Simulation summary

[HSE06 (partly with r2SCAN force constants) + T-matrix and Boltzmann transport] β-SiC, platinum dopant on a silicon site, charge +2, no free-carrier scattering, 1e20 defects/cm³ (remark: the same calculation in r2SCAN missed its lab check on dopants that give free carriers; the defect's scattering is probably a little low; from a small supercell, whose images affect the defect strongly): mean phonon-defect scattering rate from the force-constant change alone (2 THz) = 0.064 ns⁻¹, mean phonon-defect scattering rate from the force-constant change alone (3 THz) = 0.35 ns⁻¹, mean phonon-defect scattering rate from the force-constant change alone (4 THz) = 1.2 ns⁻¹, mean phonon-defect scattering rate from the force-constant change alone (6 THz) = 9.6 ns⁻¹, mean phonon-defect scattering rate from the force-constant change alone (8 THz) = 110 ns⁻¹, mean phonon-defect scattering rate from the force-constant change alone (12 THz) = 58 ns⁻¹
[r2SCAN + T-matrix and Boltzmann transport] zinc blende BAs, selenium dopant on an arsenic site, charge +1, no free-carrier scattering, 1e20 defects/cm³ (remark: this method missed its lab check on dopants that give free carriers): mean phonon-defect scattering rate from the force-constant change alone (1.5 THz) = 0.0077 ns⁻¹, mean phonon-defect scattering rate from the force-constant change alone (2 THz) = 0.024 ns⁻¹, mean phonon-defect scattering rate from the force-constant change alone (3 THz) = 0.12 ns⁻¹, mean phonon-defect scattering rate from the force-constant change alone (4 THz) = 0.52 ns⁻¹, mean phonon-defect scattering rate from the force-constant change alone (6 THz) = 2.2 ns⁻¹, mean phonon-defect scattering rate from the force-constant change alone (8 THz) = 7.8 ns⁻¹
[PBEsol (partly with r2SCAN force constants) + T-matrix and Boltzmann transport] zinc blende GaAs, tellurium dopant on an arsenic site, charge +1, no free-carrier scattering, 1e20 defects/cm³ (remark: the same calculation in r2SCAN missed its lab check on dopants that give free carriers; the defect's scattering is probably a little low): mean phonon-defect scattering rate from the force-constant change alone (0.5 THz) = 0.0048 ns⁻¹, mean phonon-defect scattering rate from the force-constant change alone (1 THz) = 0.12 ns⁻¹, mean phonon-defect scattering rate from the force-constant change alone (1.5 THz) = 2.1 ns⁻¹, mean phonon-defect scattering rate from the force-constant change alone (2 THz) = 13 ns⁻¹, mean phonon-defect scattering rate from the force-constant change alone (3 THz) = 7.8 ns⁻¹, mean phonon-defect scattering rate from the force-constant change alone (4 THz) = 2.0 ns⁻¹
[PBEsol (partly with r2SCAN force constants) + T-matrix and Boltzmann transport] wurtzite GaN (P63mc), Mn on Ga's site, neutral, 4 unpaired electrons, 1e20 defects/cm³ (remark: the same calculation in r2SCAN missed its lab check; leaves out scattering by the defect's spin or reorientation; from a small supercell, whose images affect the defect strongly; sensitive to a small gap between the defect's levels): mean phonon-defect scattering rate from the force-constant change alone (1 THz) = 0.15 ns⁻¹, mean phonon-defect scattering rate from the force-constant change alone (1.5 THz) = 0.82 ns⁻¹, mean phonon-defect scattering rate from the force-constant change alone (2 THz) = 2.8 ns⁻¹, mean phonon-defect scattering rate from the force-constant change alone (3 THz) = 34 ns⁻¹, mean phonon-defect scattering rate from the force-constant change alone (4 THz) = 38 ns⁻¹, mean phonon-defect scattering rate from the force-constant change alone (6 THz) = 30 ns⁻¹